alpha-V2O5 [Pmmn], Mg substituting for V, 1 in 8 by DFT (r2SCAN) (remark: doubtful: the cell's symmetry or starting geometry may have kept it from a lower structure) → calculated width of the largest electronic gap close to EF 0.983 eV, calculated highest occupied to lowest unoccupied eigenvalue gap 0.057 eV; vs measured: undoped V2O5 (Pmmn): band gap 2.34 eV